formula & symmetry & system & theory & remark & result \\
\hline
TiCuAl₂ & R3̄m & Ni incorporated on the Cu sublattice (next to 6 Cu and 6 Ti), 1 in 8 & r²SCAN & - & substitution energy -0.46 eV \\
AgBSe₂(110) surface & I4̄2d & 6.0 Å film & HSE & - & electron affinity 3.50 eV \\
Zn₂Sn₂GeO₈ & C2/m & - & GGA-PBEsol & - & bulk modulus 52 GPa \\
Hf₂ZrC₂N(101̄0) surface & P3̄m1 & 5.6 Å film & HSE & - & vacuum work function 4.37 eV \\
MnFe₈(100) surface & I4/mmm & 8.4 Å film & HSE & - & net spin moment 2.98 μ_B/atom \\
AuIn₆Bi₂ & P2/m & - & MS1 & doubtful: it includes the strain energy of another functional's geometry & E_f -0.05 eV atom⁻¹ \\
ZnSeF(100) surface & C2 & 17.0 Å film & r²SCAN & - & theoretical direct gap Eg,dir 1.334 eV \\
TaZn₃(0001) surface & P6₃/mmc & 15.5 Å film & HSE & - & vacuum work function 4.22 eV \\